formula  space group  system  method  result
D03 Fe3Ge  -  Cu dopant on a Fe site (next to 8 Fe), with 8.33% copper  r²SCAN  electronic density of states near the Fermi level (within about 0.4 eV) 0.755 states/eV per atom; degree of spin polarisation around EF -50.84 %; total magnetization of the cell 26.93 μ_B; highest spin moment of any atom 2.760 μ_B
BaMnPtO6  #149  neutral interstitial O, simulation box of 27 atoms  r²SCAN+rVV10  total magnetization of the cell 5 μ_B; highest spin moment of any atom 2.372 μ_B